First-principles data

PBEsol+D3(BJ) run on Ca3PClIBr (Pmmm) (remark: doubtful: the cell and its end members may not have kept one structure) finished: alloy formation enthalpy from the P4/mmm parent compounds Ca3PClBr2 and Ca3PClI2 = 4.079 meV/atom